[vdW-DF3-opt2] cubic ordered PtAl₀.₇₅Ga₀.₂₅ in #229 (remark: doubtful: the cell and its end members may not have kept one structure): mixing energy relative to PtAl and PtGa in the Pm3̄m structure = 11.86 meV/atom
[PET-OMat-S (machine-learned potential)] tetragonal ordered PtAl₀.₅Ga₀.₅ in #123 (remark: doubtful: the cell and its end members may not have kept one structure): mixing energy relative to PtAl and PtGa in the Pm3̄m structure = 12.51 meV/atom